DFT results

Formula, Symmetry, Theory, Remark, Result
CsMnHP3O10, C2, r2SCAN+U, has imaginary modes; without LO-TO splitting, top optical phonon 1345 cm⁻¹
beta-AgVO3, Cm, r2SCAN, -, spontaneous polarisation 4.1 μC/cm²; switching barrier upper bound 2.0 meV/atom; polar well depth upper bound 1.6 meV/atom; ideal switching field upper bound 17.2 MV/cm; non-polar reference's energy above the crystal 1.6 meV/atom